Computed values

r2SCAN+rVV10 predicts that interstitial P in stibnite Sb2S3 (space group Pnma) has a closest phosphorus–sulfur distance, charge state +5 of 1.98 Å, a closest phosphorus–sulfur distance, charge state +3 of 2.06 Å, a closest phosphorus–sulfur distance, charge state +1 of 2.07 Å, a closest phosphorus–sulfur distance, charge state -1 of 2.03 Å and a closest phosphorus–sulfur distance, charge state -3 of 2.07 Å.